DFT results

PBEsol predicts that orthorhombic CsCuO (100) (Cmcm, no. 63) (film thickness 8.9 Å) has a theoretical minimum vertical band gap of 0.736 eV.
PBE predicts that rutile RhO2 (001) (film thickness 6.2 Å) (remark: doubtful: the gap is so narrow that the bands may be crossed or inverted) has a theoretical minimum vertical band gap of 0.124 eV.
PBE gives a (10-10) surface slab of GaSb (with a thickness of about 11 Å) a theoretical minimum vertical band gap of 0.681 eV.
PBE gives the (11-20) surface of In2PAs (P3m1) (6.3 Å film) a theoretical minimum vertical band gap of 1.520 eV.